crystal; symmetry; case; method; remark; result
Al₂SiO₅/GaN(0001) interface; -; "added S atom (bonded to 3 Ga at 2.23 to 2.26 Å; 0.6 Å into the GaN from the interface at the N face (000-1) of GaN) at an N dangling bond (backed by three Ga) with S in place of the N (charge +1; spin moment 1 μB; 0.6 Å into the GaN from the interface at the N face (000-1) of GaN) in a stack"; PBEsol ΔSCF on HSE06 geometries; "atoms' shifts narrowly missed their lab check; one small model of the interface; the mean of any spin-split line; its carriers may lie in a trap of the stack's own"; S 2p3/2 line position on the binding-energy scale (GaN VBM at zero, calibrated to one measured line) 161.22 eV
NiAl; Pm-3m; dissolved Be, rich limits set by the pure elements or spontaneous vacancies, ignoring other compounds; RPBE on r²SCAN geometries; "the same calculation in r2SCAN missed its lab check; this route is in doubt"; "equilibrium activation energy for diffusion by the Ni vacancy mechanism, relative to its most stable site (Ni-rich limit) 5.06 eV; Ni-rich equilibrium activation enthalpy of diffusion via V_Al, with its most stable site as the zero of energy 2.57 eV; Al-rich equilibrium activation enthalpy of diffusion via V_Ni, with its most stable site as the zero of energy 2.17 eV; equilibrium activation energy for diffusion by the Al vacancy mechanism, relative to its most stable site (Al-rich limit) 3.84 eV"
silicon (111) with a full monolayer of OH, one on each top-layer atom; -; etch step (*Si)3Si(OH) + H2O(g) → (*Si)2Si(OH)2 + *SiH (H2O breaking the Si-Si back bond), 1.15 nm² cell; HSE06-D3(BJ)//r²SCAN+rVV10 with a CCSD(T) cluster correction; not checked against measurements; "E_ads = E(surface + reactant) − E(surface) − E(reactant) -0.75 eV; reaction energy from separated reactants to product -0.41 eV"
amorphous Si₅₂N₅₆H₁₆ (a model of Si-rich SiN:H at 13 at.% H concentration); -; reaction Si-H + H2 → Si-H + H2 of one molecule with one Si-H bond, at the bond with the lowest transition state found; r²SCAN+rVV10; "barely checked against measurements; the glass is a bond-switching model; probably about 0.2 eV too low, to judge by coupled cluster on molecules"; activation barrier ΔE‡ referenced to the molecule's most stable precursor state at the bond 1.90 eV
AlN(101̄0) with each surface Al terminated by one F and each surface N by one H; -; etch step *NH + HCl(g) → Cl (on 1 Al) + *NH-H (HCl splitting its H-Cl bond), 0.93 nm² cell; r²SCAN+rVV10; the product has a lower form; change Δp in the outward component of the cell's electric dipole moment from the starting surface to the final state with products adsorbed -0.10 e Å
GaSb (F-43m) with B replacing 3.12% of the Ga atoms (5.5×10²⁰ cm⁻³); -; periodic array of neutral dopants, at the undoped r2SCAN+rVV10 lattice, no spin-orbit coupling; r2SCAN; not checked against measurements; "ΔEC on doping, lowest sublevel of the split edge -0.147 eV; spectral weight of the lowest level formed by splitting of the conduction band edge Ec 75 %; doping-induced energy shift of the second level from the bottom of the split CB edge manifold 0.151 eV; spectral weight of the second-lowest CBM-derived level 22 %"
cubic diamond (carbon); -; Clᵢ defect, charge -1; HSE06 (partly with r²SCAN force constants) + T-matrix; "not checked against measurements; from a small supercell, whose images affect the defect strongly"; lowest phonon scattering resonance frequency (sharp or broad) from phase-shift analysis 7.8 THz
H₂O* dissociation to OH* + H* on N(CH₃)₂/Mo(110) with 4.5 N(CH₃)₂ species/nm²; -; 1.12 nm² cell; r²SCAN+rVV10//rev-vdW-DF2; "the same calculation in rev-vdW-DF2 missed its lab check on clean surfaces' barriers; the layer rearranges into a higher form than its reference, and a lower one may exist"; "Ea from the adsorbed reactant 0.41 eV; transition-state energy relative to the separately adsorbed products 2.13 eV"